Computed values

amorphous Ga2O3, O atom (bonded to 3 Ga; 2.52 Å from the defect) at an O vacancy (charge +2; the missing O was bonded to 3 Ga; nearest metals Ga at 2.6 Å, Ga at 2.8 Å, Ga at 2.8 Å, Ga at 3.0 Å and Ga at 3.2 Å)
functional: LAK on r²SCAN geometries
remark: such values missed their lab check; a learned potential made the glass
¹⁷O C_Q: 5.74 MHz

a-InGaZnO4 cooled at a rate of 3 × 10¹² K/s, O atom (bonded to 3 In and 1 Ga; 2.53 Å from the defect) at an O vacancy holding one H (charge -1; as H on metal; the missing O was bonded to 2 Ga and 1 Zn; nearest metals Zn at 1.4 Å, Ga at 1.4 Å, Ga at 2.0 Å, Zn at 3.4 Å and Zn at 3.7 Å)
functional: HSE06 on r²SCAN geometries
remark: such values missed their lab check; a learned potential made the glass; it may ionize in a larger cell; metals trap two of the electrons, and in HSE06 such forms are almost never as stable as charge +1
¹⁷O C_Q: -1.63 MHz

amorphous-phase In2O3, O atom (bonded to 4 In; 3.23 Å from the defect) at interstitial H (charge -1; as a hydroxyl; nearest metals In at 2.6 Å, In at 2.7 Å, In at 2.8 Å, In at 2.9 Å and In at 3.0 Å)
functional: LAK on r²SCAN geometries
remark: such values missed their lab check; a learned potential made the glass; metals trap two of the electrons, and in HSE06 such forms are almost never as stable as charge +1; includes a lasting rearrangement of the glass
¹⁷O C_Q: 3.24 MHz

amorphous oxide with a metal composition of In:Ga:Zn = 5:1:3, O atom (neighbours In at 2.04 Å (which has 5 O), In at 2.04 Å (5 O), In at 2.13 Å (6 O); 2.35 Å from the defect) at an O vacancy (charge +2; the missing O was bonded to 3 In and 1 Zn; nearest metals In at 2.3 Å, In at 2.7 Å, Zn at 2.7 Å, In at 2.8 Å and In at 3.4 Å)
functional: DFT-r2SCAN
remark: such values missed their lab check; a learned potential made the glass; includes a lasting rearrangement of the glass
¹⁷O C_Q: 5.64 MHz
quadrupole asymmetry parameter η: 0.14

amorphous In-Ga-Zn oxide (In:Ga:Zn = 10:1:1), O atom (bonded to 3 In and 1 Ga; to 2 In and 1 Ga without the defect; 2.49 Å from the defect) at interstitial H (charge -1; as H on metal; nearest metals Zn at 1.8 Å, In at 2.0 Å, In at 2.1 Å, Zn at 3.2 Å and In at 3.3 Å)
functional: HSE06 on r²SCAN geometries
remark: such values missed their lab check; a learned potential made the glass; usually not the lowest form at this charge
¹⁷O C_Q: 2.20 MHz

amorphous oxide with a metal composition of In:Ga:Zn = 1:1:2, O atom (bonded to 1 Ga and 2 Zn; 3.16 Å from the defect) at interstitial H (charge -1; as a hydroxyl; nearest metals Zn at 2.5 Å, Zn at 2.6 Å, Ga at 2.9 Å, In at 3.4 Å and Ga at 3.5 Å)
functional: LAK on r²SCAN geometries
remark: such values missed their lab check; a learned potential made the glass; metals trap two of the electrons, and in HSE06 such forms are almost never as stable as charge +1; the sign means little, as η is near 1
¹⁷O C_Q: -4.11 MHz

amorphous In-Ga-Zn oxide (In:Ga:Zn = 3:1:2), O atom (bonded to 2 In and 2 Zn; 3.60 Å from the defect) at interstitial H (charge -1; as H on metal; nearest metals Ga at 1.6 Å, In at 2.2 Å, Zn at 3.2 Å, Zn at 3.3 Å and Zn at 3.3 Å)
functional: DFT-r2SCAN
remark: such values missed their lab check; a learned potential made the glass; usually not the lowest form at this charge
¹⁷O C_Q: 2.55 MHz
quadrupole asymmetry parameter η: 0.09

amorphous ternary oxide containing indium and zinc in a mole ratio of 5 to 1, O atom (bonded to 4 In; 3.65 Å from the defect) at interstitial H (charge +1; as a hydroxyl; nearest metals In at 2.4 Å, In at 2.5 Å, In at 2.6 Å, In at 2.8 Å and In at 3.3 Å)
functional: LAK on r²SCAN geometries
remark: such values missed their lab check; a learned potential made the glass
¹⁷O C_Q: -2.83 MHz

amorphous ternary oxide containing indium and gallium in a mole ratio of 2 to 1, O atom (bonded to 2 In and 1 Ga; 3.92 Å from the defect) at interstitial H (charge +1; as a hydroxyl; nearest metals Ga at 2.5 Å, Ga at 2.6 Å, In at 2.7 Å, In at 2.8 Å and In at 2.9 Å)
functional: HSE06 on r²SCAN geometries
remark: such values missed their lab check; a learned potential made the glass
¹⁷O C_Q: 5.22 MHz

amorphous In-Ga-Zn oxide (In:Ga:Zn = 5:1:6), O atom (bonded to 2 In and 2 Zn at 2.01 to 2.59 Å), defect-free, quenched sample 2
functional: HSE06 on r²SCAN geometries
remark: such values missed their lab check; a learned potential made the glass
¹⁷O C_Q: 3.00 MHz

amorphous ternary oxide containing indium and gallium in a mole ratio of 1 to 1, O atom (bonded to 1 In and 2 Ga; to 1 In and 3 Ga without the defect; 2.10 Å from the defect) at an O vacancy (charge +2; the missing O was bonded to 3 In and 1 Ga; nearest metals In at 2.2 Å, Ga at 2.3 Å, In at 2.5 Å, In at 2.6 Å and Ga at 3.8 Å)
functional: LAK on r²SCAN geometries
remark: such values missed their lab check; a learned potential made the glass
¹⁷O C_Q: 4.70 MHz

amorphous ternary oxide containing indium and gallium in a mole ratio of 1 to 5, O atom (bonded to 3 Ga; 2.54 Å from the defect) at an O vacancy holding one H (charge +1; as H on metal; the missing O was bonded to 3 Ga; nearest metals Ga at 1.8 Å, Ga at 1.8 Å, Ga at 2.2 Å, Ga at 3.5 Å and Ga at 3.9 Å)
functional: DFT-r2SCAN
remark: such values missed their lab check; a learned potential made the glass
¹⁷O C_Q: 6.06 MHz
quadrupole asymmetry parameter η: 0.15

amorphous oxide with a metal composition of In:Ga:Zn = 2:1:3, O atom (bonded to 1 Ga and 2 Zn at 1.90 to 1.92 Å), quenched structure 2, no defects
functional: LAK on r²SCAN geometries
remark: such values missed their lab check; a learned potential made the glass
¹⁷O C_Q: 4.49 MHz

amorphous ternary oxide containing indium and zinc in a mole ratio of 1 to 3, O atom (bonded to 1 In and 3 Zn; 2.81 Å from the defect) at an O vacancy (charge +2; the missing O was bonded to 4 Zn; nearest metals Zn at 2.4 Å, Zn at 2.5 Å, Zn at 2.5 Å, Zn at 2.6 Å and Zn at 2.8 Å)
functional: HSE06 on r²SCAN geometries
remark: such values missed their lab check; a learned potential made the glass; the sign means little, as η is near 1
¹⁷O C_Q: 1.60 MHz

amorphous oxide with a metal composition of In:Ga:Zn = 1:3:6, O atom (bonded to 1 Ga and 3 Zn; 3.93 Å from the defect) at interstitial H (charge -1; as H on metal; nearest metals Ga at 1.6 Å, Zn at 2.1 Å, In at 2.7 Å, Zn at 3.2 Å and Ga at 3.3 Å)
functional: HSE06 on r²SCAN geometries
remark: such values missed their lab check; a learned potential made the glass; usually not the lowest form at this charge; includes a lasting rearrangement of the glass
¹⁷O C_Q: -3.02 MHz

amorphous In-Ga-Zn oxide (In:Ga:Zn = 1:3:2), O atom (bonded to 2 Ga and 1 Zn at 1.82 to 2.00 Å), defect-free, quenched sample 3
functional: r²SCAN with semicore states
remark: such values missed their lab check; a learned potential made the glass
¹⁷O C_Q: 4.83 MHz

amorphous oxide with a metal composition of In:Ga:Zn = 4:1:1, O atom (bonded to 2 In and 1 Zn; 3.92 Å from the defect) at interstitial H (charge -1; as H on metal; nearest metals In at 1.9 Å, Zn at 2.0 Å, In at 2.0 Å, Ga at 3.2 Å and In at 3.5 Å)
functional: LAK on r²SCAN geometries
remark: such values missed their lab check; a learned potential made the glass; usually not the lowest form at this charge
¹⁷O C_Q: 4.65 MHz

amorphous oxide with a metal composition of In:Ga:Zn = 2:1:1, O atom (neighbours Ga at 1.89 Å (which has 4 O), In at 2.14 Å (5 O), In at 2.15 Å (5 O); 2.33 Å from the defect) at an O vacancy holding one H (charge -1; as H on metal; the missing O was bonded to 1 In, 1 Ga and 1 Zn; nearest metals In at 2.2 Å, In at 2.6 Å, Ga at 3.3 Å, Zn at 3.6 Å and Ga at 3.8 Å)
functional: HSE06 on r²SCAN geometries
remark: such values missed their lab check; a learned potential made the glass; it may ionize in a larger cell; metals trap two of the electrons, and in HSE06 such forms are almost never as stable as charge +1; includes a lasting rearrangement of the glass
¹⁷O C_Q: 6.15 MHz
quadrupole asymmetry parameter η: 0.43

amorphous ternary oxide containing indium and gallium in a mole ratio of 3 to 1, O atom (bonded to 3 In and 1 Ga; 2.74 Å from the defect) at an O vacancy holding one H (charge -1; as H on metal; the missing O was bonded to 3 In and 1 Ga; nearest metals In at 2.0 Å, Ga at 2.1 Å, In at 2.5 Å, In at 3.3 Å and In at 3.6 Å)
functional: HSE06 on r²SCAN geometries
remark: such values missed their lab check; a learned potential made the glass; it may ionize in a larger cell; metals trap two of the electrons, and in HSE06 such forms are almost never as stable as charge +1; includes a lasting rearrangement of the glass
¹⁷O C_Q: 1.94 MHz

amorphous oxide with a metal composition of In:Ga:Zn = 2:1:2, O atom (bonded to 1 In and 3 Zn; 2.78 Å from the defect) at interstitial H (charge -1; as a hydroxyl; nearest metals In at 2.6 Å, In at 2.6 Å, Zn at 2.7 Å, Zn at 2.8 Å and Zn at 3.0 Å)
functional: HSE06 on r²SCAN geometries
remark: such values missed their lab check; a learned potential made the glass; it may ionize in a larger cell; metals trap two of the electrons, and in HSE06 such forms are almost never as stable as charge +1; includes a lasting rearrangement of the glass
¹⁷O C_Q: 1.65 MHz

amorphous ternary oxide containing gallium and zinc in a mole ratio of 1 to 1, O atom (bonded to 1 Ga and 3 Zn; 3.97 Å from the defect) at an O vacancy holding two H (charge 0; as two H on metals; the missing O was bonded to 2 Ga and 2 Zn; nearest metals Ga at 1.9 Å, Zn at 2.3 Å, Zn at 2.7 Å, Zn at 3.0 Å and Ga at 3.0 Å)
functional: HSE06 on r²SCAN geometries
remark: such values missed their lab check; a learned potential made the glass; the sign means little, as η is near 1
¹⁷O C_Q: -2.82 MHz

amorphous oxide with a metal composition of In:Ga:Zn = 1:2:1, O atom (bonded to 1 In, 1 Ga and 1 Zn; to 1 In and 2 Ga without the defect; 3.03 Å from the defect) at interstitial H (charge -1; as H on metal; nearest metals Zn at 1.5 Å, Ga at 2.1 Å, In at 3.3 Å, Zn at 3.4 Å and Ga at 3.5 Å)
functional: LAK on r²SCAN geometries
remark: such values missed their lab check; a learned potential made the glass; usually not the lowest form at this charge; includes a lasting rearrangement of the glass
¹⁷O C_Q: -3.69 MHz

amorphous ternary oxide containing indium and zinc in a mole ratio of 1 to 1, O atom (bonded to 4 In; 2.90 Å from the defect) at interstitial H (charge -1; as H on metal; nearest metals Zn at 1.7 Å, In at 1.9 Å, Zn at 2.5 Å, Zn at 3.2 Å and In at 3.3 Å)
functional: DFT-r2SCAN
remark: such values missed their lab check; a learned potential made the glass; usually not the lowest form at this charge
¹⁷O C_Q: 2.11 MHz
quadrupole asymmetry parameter η: 0.68

amorphous ternary oxide containing gallium and zinc in a mole ratio of 1 to 5, O atom (bonded to 4 Zn; 2.89 Å from the defect) at an O vacancy holding one H (charge -1; as H on metal; the missing O was bonded to 4 Zn; nearest metals Zn at 1.7 Å, Zn at 2.1 Å, Zn at 2.2 Å, Zn at 2.7 Å and Ga at 3.1 Å)
functional: DFT-r2SCAN
remark: such values missed their lab check; a learned potential made the glass; it may ionize in a larger cell; metals trap two of the electrons, and in HSE06 such forms are almost never as stable as charge +1
¹⁷O C_Q: 2.63 MHz
quadrupole asymmetry parameter η: 0.60